Simulation summary

HISS gives TaCrSiC3 in P3m1 a near-Fermi-level density of states (DOS, window half-width ≈ 0.2 eV) of 0.136 states/eV per atom, a spin polarization near the Fermi level of 32.25 % and a largest single-site spin moment (m_max) of 2.563 Bohr magnetons. PBEsol gives Au1 La2 Rh1 in R3m a near-Fermi-level density of states (DOS, window half-width ≈ 0.2 eV) of 0.560 states/eV per atom, an average band velocity magnitude at E_F of 3.235 10⁵ m/s, a polycrystalline shear modulus in the Voigt-Reuss-Hill approximation of 20.61 GPa, a Hill-averaged Young's modulus of 56.11 GPa, an elastic tensor component C11 of 85.40 GPa and an elastic tensor component C12 of 53.75 GPa. r2SCAN gives Cu3Au-type Au3Li (constrained to the Au3Cu lattice) a near-Fermi-level density of states (DOS, window half-width ≈ 0.2 eV) of 0.312 states/eV per atom, an average band velocity magnitude at E_F of 7.912 10⁵ m/s, a Drude plasma energy ħω_p averaged over directions of 6.632 eV and a direction-averaged ρλ of 11.83 10⁻¹⁶ Ω m². r2SCAN predicts that Zn3S2Se in Immm has a near-Fermi-level density of states (DOS, window half-width ≈ 0.2 eV) of 0.098 states/eV per atom. LDA gives fcc Cu ([110] axis strained uniaxially by -1%) a near-Fermi-level density of states (DOS, window half-width ≈ 0.2 eV) of 0.276 states/eV per atom, an average band velocity magnitude at E_F of 11.56 10⁵ m/s, a Drude plasma energy ħω_p averaged over directions of 9.518 eV, a direction-averaged ρλ of 6.325 10⁻¹⁶ Ω m², a strain energy of 0.624 meV/atom and a stress along the uniaxial loading direction (positive for tension) of -2.051 GPa. As measured, unstrained Cu (Fm-3m) has a plasma energy of 9.3 eV (optical constants). r2SCAN+SOC predicts that C1 Ti1 W1 in P-3m1 has a near-Fermi-level density of states (DOS, window half-width ≈ 0.2 eV) of 0.591 states/eV per atom. PBEsol gives MnP-type PtGe in Pnma (-1.5% biaxial strain in the (001) plane) a near-Fermi-level density of states (DOS, window half-width ≈ 0.2 eV) of 0.265 states/eV per atom, a strain energy of 5.706 meV/atom and an average in-plane stress (tensile positive) of -3.660 GPa. HSE06 gives Ag1 Al1 Te2 in R-3m (constrained to the InAlTe2 lattice) a near-Fermi-level density of states (DOS, window half-width ≈ 0.2 eV) of 0.212 states/eV per atom and an average band velocity magnitude at E_F of 4.316 10⁵ m/s. HSE06 gives Sc5SbP4 in Immm a near-Fermi-level density of states (DOS, window half-width ≈ 0.2 eV) of 0.101 states/eV per atom. PBEsol predicts that Al2 In6 O1 in Fm-3m (constrained to the Sc6Al2O lattice) (remark: doubtful) has a near-Fermi-level density of states (DOS, window half-width ≈ 0.2 eV) of 0.413 states/eV per atom. HSE06 gives Ga1 Ni2 Pd1 in P4/mmm (constrained to the PdNi2Al lattice) a near-Fermi-level density of states (DOS, window half-width ≈ 0.2 eV) of 0.238 states/eV per atom, a spin polarization near the Fermi level of 4.66 % and a largest single-site spin moment (m_max) of 0.767 Bohr magnetons. PBEsol gives ordered Si0.5Sn0.5 in R-3m a near-Fermi-level density of states (DOS, window half-width ≈ 0.2 eV) of 0.269 states/eV per atom and an average band velocity magnitude at E_F of 4.506 10⁵ m/s. vdW-DF-C09 predicts that WIrTiAl in F-43m has a near-Fermi-level density of states (DOS, window half-width ≈ 0.2 eV) of 1.275 states/eV per atom, an average band velocity magnitude at E_F of 3.015 10⁵ m/s and a largest single-site spin moment (m_max) of 0.000 Bohr magnetons. HISS gives CaPd2PSi in I4mm (on the lattice of CaPd2PAs) a near-Fermi-level density of states (DOS, window half-width ≈ 0.2 eV) of 0.306 states/eV per atom. vdW-DF-C09 gives VIr in Cmcm a near-Fermi-level density of states (DOS, window half-width ≈ 0.2 eV) of 0.606 states/eV per atom. HISS predicts that Al3 Nb2 Ru1 in R-3m has a near-Fermi-level density of states (DOS, window half-width ≈ 0.2 eV) of 0.590 states/eV per atom.